{"formula": "InGaAl2O6", "sg": "Cm", "case": "+0.75% biaxial strain in the (010) plane", "xc": "DFT (PBEsol)", "remark": "doubtful", "orientationally averaged effective hole mass (harmonic average) [mₑ]": 3.266}